Calculated properties

crystal & functional & remark & log10 of the per-collision reaction probability for the singlet pathway at 100 °C in the high-pressure limit & log10 of the per-collision reaction probability for the singlet pathway at 200 °C in the high-pressure limit & log10 of the per-collision reaction probability for the singlet pathway at 300 °C in the high-pressure limit & log10 of the per-collision reaction probability for the singlet pathway at 400 °C in the high-pressure limit \\
\hline
the gas-phase oxidative addition Mo(CH2CHCHCH2)2 + CH3CH2I → Mo(CH2CHCHCH2)2(C2H5)I & transition-state theory with Eckart tunneling on ωB97M-V//ωB97X-D3(BJ) & this method missed its lab check on rates; needs a change of spin, so may be far slower; may be far slower at low pressure; backside and radical paths weren't searched & -8.1 & -7.9 & -7.8 & -7.6 \\